DFT results

At the LAK on r2SCAN geometries level, a Ga atom (bonded to 4 O; 3.70 Å from the defect) at an O vacancy holding one H (charge +1; as H on metal; the missing O was bonded to 2 Ga and 2 Zn; nearest metals Ga at 2.2 Å, Zn at 2.4 Å, Ga at 2.4 Å, Zn at 2.6 Å and Ga at 3.5 Å) in amorphous gallium zinc oxide with an atomic Ga:Zn ratio of 2:1 (remark: such values missed their lab check; a learned potential made the glass; the sign means little, as η is near 1) shows a quadrupole coupling C_Q of ⁷¹Ga of 13.6 MHz.
According to rev-vdW-DF2, CH2C(O)CHC(CH2)O on Rh(100) (remark: this method missed its lab check) has a formation energy (against CH4(g), H2O(g) and H2(g)) of 3.90 eV.
According to DD-RSH-CAM, Ir on Ta's site in Ta3N5 (space group Cmcm) (on the 8f site with 6 N neighbours at a mean 2.09 Å) (remark: spin-orbit coupling matters here, and is left out; less sure for a partly filled d or f shell; a charge may not be stable; an unsure finite-size correction) has a transition level above valence band (+6/+5) of 0.13 eV and a transition level below conduction band (+6/+5) of 2.18 eV.
According to RPBE//rev-vdW-DF2, Al(CH3)2Cl* → Al(CH3)2* + Cl* on Al/Ni-terminated NiAl(110) with 3.0 Me-amd per nm² (1.64 nm² cell, Me-amd: N,N'-dimethylacetamidinate) (remark: it binds differently on the clean surface; the clean surface's cell may differ in width) has an energy of the transition state less that on the clean surface, both relative to the gas of 3.29 eV.
At the DD-r2SCAN + one-dimensional multiphonon theory with HSE06 coupling level, a scandium-on-hafnium substitution (ScHf) in hafnium oxide (space group Pca21, orthorhombic) (spin-polarized, total moment 2 μB at charge state +1 and 1 μB at charge state 0) (remark: the same atoms are lower as another defect; from an extrapolated curve; near or past the s-wave limit, so it only shows fast capture; such values missed their lab check badly, and real capture can be far faster) shows a direct multiphonon capture cross-section at 300 K (hole capture at charge 0) of 2.9e-14 cm².
According to transition-state theory on r2SCAN+rVV10, a single Co adatom on one layer of pseudomorphic Cu on Ir(111) (remark: not checked against measurements; the added element's arrangement is assumed; only a scale, as the barrier is under 3 kT) has a rate per path of hopping in the easiest direction (100 °C) of 1.9e+11 s⁻¹, a rate per path of hopping in the easiest direction (250 °C) of 4e+11 s⁻¹ and a rate per path of hopping in the easiest direction (400 °C) of 6.1e+11 s⁻¹.
According to r2SCAN ΔSCF on r2SCAN+rVV10 geometries, a surface Al atom (bonded to 3 N, and to N of the adsorbate; level with the adsorbate-free surface's top heavy atom) beside reacted SiH3(NMe2) (split into C2H8NSi (on Al and N) and H (on Al)) on AlN(10-10) (clean surface) (surface coverage 1.08 nm⁻²) (remark: its lab check passed, but had no case like this; other products may be lower) has a core-level Al 2p3/2 binding-energy shift (relative to the substrate's own line) of 0.24 eV, an initial-state part of the Al 2p3/2 shift (relative to the substrate's own line) of 0.09 eV and a final-state (screening) part of the Al 2p3/2 shift (relative to the substrate's own line) of 0.15 eV.
According to DD-r2SCAN, a niobium-on-magnesium substitution (NbMg) in magnesium oxide (spin-polarized, total moment 1 μB at charge state +2 and 2 μB at charge state +1) (remark: the carrier changes its orbital on the way; from an extrapolated curve; such barriers missed their lab check, and real ones can be far lower) has a classical capture barrier from the configuration-coordinate curves (electron capture at charge +2) of 1.37 eV and a classical capture barrier from the configuration-coordinate curves (hole capture at charge +1) of 1.90 eV.
According to PBEsol on HSE06 geometries, a chromium-on-titanium substitution (CrTi) in antiferrodistortive strontium titanate (charge -1, spin 3/2, about C1 symmetry, nucleus: O with 1 Ti at 1.90 Å, 1 Cr at 1.97 Å and 3 Sr at 2.65 to 2.75 Å, 1.97 Å from the atom with the most spin, mean of 3 alike) (remark: some of the distortion may be the host's own; its structure isn't quite that of the measured centre) has an isotropic ¹⁷O hyperfine coupling a of 2.69 MHz, an axial ¹⁷O hyperfine coupling b (A∥ = a + 2b) of 1.21 MHz, a quadrupole coupling eQVzz/h of ¹⁷O of -2.00 MHz and a net spin on the atom (in its Voronoi cell) of 0.028 electrons.
At the r2SCAN on r2SCAN+rVV10 geometries level, a C atom (in a molecule with no bond to the surface; bonded to O and Ru; one of 3 alike) of intact adsorbed tricarbonyl(1,3-cyclohexadiene)ruthenium on hydroxylated α-Al2O3(0001) (15.3 bridging OH/nm²) (surface coverage 0.73 nm⁻²) shows a Bader charge of C (ground state) of 0.97 e and a range of the initial-state C 1s shifts over the like atoms (highest less lowest) of 0.06 eV.
At the r2SCAN level, polar orthorhombic ZrO2 (space group Pca2_1) with 6.25% of the cations replaced by La and 6.25% by Nb (biaxially strained (0%) (001) film, single Zr28La2Nb2O64 SQS, coherent polarization reversal through the tetragonal structure) (remark: not checked against measurements) shows a switching barrier of 23.5 meV per formula unit, an energy of the reversed state relative to the start, with the dopants left in place of -6.1 meV per formula unit and a spontaneous polarization (half the charge switched along c) of 48.4 μC/cm².
At the r2SCAN level, an O atom (bonded to 2 In and 2 Zn; 3.14 Å from the defect) at an O vacancy holding two H (charge 0; as two H on metals; the missing O was bonded to 3 In; nearest metals In at 1.9 Å, In at 2.3 Å, In at 2.4 Å, Zn at 3.2 Å and Zn at 3.3 Å) in amorphous indium zinc oxide with an atomic In:Zn ratio of 1:1 (remark: not checked against measurements; a learned potential made the glass; includes a lasting rearrangement of the glass; with the core hole its sign may differ) shows an initial-state O 1s binding-energy shift (relative to its element's mean in the defect-free film) of 0.24 eV and an initial-state O 1s binding-energy shift (relative to the same atom without the defect) of -0.20 eV.
According to HSE06-D3(BJ)//r2SCAN+rVV10, the reaction AsH2C(CH3)3(g) + CH3* → AsHC(CH3)3* + CH4(g) (exchange with a surface group; the molecule's H atom bonds to the surface group's C atom, and the rest of the molecule stays on the surface) at a surface Ga atom on otherwise clean GaP(001)-2×4 with mixed dimers (a neighbouring P bears H, 2.36 nm² cell) (remark: its k-points omit Γ, so the gap may be too wide) has a lowest unoccupied level of the slab (after the step, with any gaseous product gone, relative to vacuum) of -3.13 eV.
According to r2SCAN-D4/SMD//B3LYP-D4, Ge–Si bond oxidation by peracetic acid in water (Ge(OH)F2–SiH3 cluster model of SiGe) (with 3 extra water molecules treated explicitly, 1 mol L⁻¹ etchant, oxidation via a multistep mechanism) (remark: this method missed its lab check; the change with temperature is unreliable; B3LYP-D4 and ωB97M-V disagree, so the saddle may be misplaced; ωB97M-V's barriers for Ge and SiGe are far above those from measured etch rates) has a log10 of the Eyring rate per bond in s⁻¹ (80 °C, 1 mol/L of etchant) of 6.8.
At the DD-PBE0 on HSE06 geometries level, a lithium-on-gallium substitution neighboring a manganese-on-gallium substitution (LiGa–MnGa) in gallium nitride (charge 0, spin 1, about Cs symmetry, nucleus: Ga with 4 N at 1.87 to 2.04 Å, 3.21 Å from the atom with the most spin, mean of 2 alike) shows a quadrupole coupling eQVzz/h of ⁶⁹Ga of -28.6 MHz and a net spin on the atom (in its Voronoi cell) of 0.007 electrons.
According to r2SCAN+rVV10, the Pt(111)/wz-Al0.86B0.14N(0001)/Pt(111) heterostructure under short-circuit conditions (8 cation planes thick, zigzag-chain ordering of the rarer cation, fcc Pt adapted to the film's in-plane lattice, abrupt single-domain, at the interface that P is pointing toward) (remark: not checked against measurements; an electrode reconstructed) has an areal density of contacts from the film's Al to the electrode's Pt of 21.5 per nm², a shortest length of contacts from the film's Al to the electrode's Pt of 2.46 Å and a mean length of contacts from the film's Al to the electrode's Pt of 2.68 Å.